Simulation summary

PET-MAD-S 1.6 (machine-learned potential) gives Si₂GeC (P3m1) (remark: doubtful: the cell and its end members may not have kept one structure) a formation energy referenced to the P63mc phases of SiC and SiGe of 499.1 meV per atom.